DFT results

At the SevenNet-l3i5 (machine-learned potential) level, Hf4Ni4BiSb3 (space group No. 11) (remark: doubtful: it includes the strain energy of another functional's geometry) shows a total-energy difference E − E(ordered Fmm2) of -1.251 meV per atom. According to PBEsol0, Mn3Al3SiGe2 (space group No. 38) (remark: doubtful: it includes the strain energy of another functional's geometry) has a total-energy difference E − E(ordered Fmm2) of 0.161 meV per atom.